Calculated properties

Crystal  Space group  System  Method  Remark  Result
KBe₄P₃ (potassium beryllium phosphide)  P4/mmm, #123  -  r2SCAN  -  E_f -0.47 eV atom⁻¹
YFeNi₂Ge₂ (yttrium iron nickel germanide)  P-3m1, #164  -  r2SCAN  -  theoretical band gap 0.00 eV
Mo₇B₂ (molybdenum boride)  Cmmm, #65  -  r2SCAN  -  volume per atom 13.3 Å³/atom
K16LiV8Mn7H48  P-3m1  -  r²SCAN+rVV10  -  E_f -0.27 eV atom⁻¹
Y₂ZnGeO₆  C2, #5  -  r2SCAN  -  volume per atom 12.3 Å³/atom
InNb₃O₆ (indium niobium oxide)  P-42₁m, #113  -  r2SCAN  -  E_f -2.44 eV atom⁻¹
Sr₂MgIrO₆ (strontium magnesium iridium oxide)  Fm-3m, #225  -  r2SCAN  -  density ρ 6.62 g/cm3; decomposition energy ΔE_d (compound minus competing phases) -68 meV/atom; atomisation energy per atom 5.26 eV atom⁻¹
Mn₅AgGe₄ (manganese silver germanide)  Cm, #8  -  r2SCAN  -  density ρ 7.20 g/cm3; decomposition energy ΔE_d (compound minus competing phases) 78 meV/atom; atomisation energy per atom 3.53 eV atom⁻¹; density of states at the Fermi level 0.45 per eV per atom
Cu₂MoO₆ (copper molybdenum oxide)  C2/m, #12  -  r²SCAN+rVV10  the magnetic order is undecided  maximum local magnetic moment 0.65 μB; J_s 0.00 T; ferromagnetic stabilization energy relative to the lowest competing magnetic order -42 meV per magnetic atom
perovskite ScVO₃  -  -  r²SCAN+U  -  E_f -3.20 eV atom⁻¹
Rb₂NiSe₃ (rubidium nickel selenide)  P2₁/m, #11  spin-restricted  r2SCAN  -  E_f -0.61 eV atom⁻¹
Ag₂ZnSb (silver zinc antimonide)  P-3m1, #164  -  r²SCAN+rVV10  -  density ρ 8.33 g/cm3; decomposition energy ΔE_d (compound minus competing phases) 104 meV/atom; atomisation energy per atom 2.64 eV atom⁻¹; density of states at the Fermi level 0.25 per eV per atom
MnAl2Sn  P42/mnm  no spin  r2SCAN  -  volume per atom 17.6 Å³/atom
Mn₃TiTc₂O₉ (manganese titanium technetium oxide)  Cc, #9  (1 0 -1)-oriented surface  r²SCAN+U  may be polar  surface formation energy 1.48 J/m2
Cr6Ga2GeCN2  Cmcm  -  r2SCAN  -  bulk elastic modulus 143 GPa
ZrCo₃Ge₃ (zirconium cobalt germanide)  C2/m, #12  -  r2SCAN  the magnetic order is undecided  maximum local magnetic moment 0.51 μB; J_s 0.00 T; abs(P(E_F)) 0.00 %; ferromagnetic stabilization energy relative to the lowest competing magnetic order -4 meV per magnetic atom